{"compound": "CH2OH on O/Ru(10-15) at an O precoverage of 8.9 atoms/nm²", "system": "1.35 nm² cell", "method": "rev-vdW-DF2", "remark": "the search may have missed a lower arrangement of the layer", "d(C_ads–Ru_surf), shortest [Å]": 2.13, "d(O_ads–Ru_surf), shortest [Å]": 2.33, "longest C-H bond length in the adsorbate [Å]": 1.10, "d(C–O) in the adsorbate [Å]": 1.43, "d(O–H) in the adsorbate [Å]": 0.99}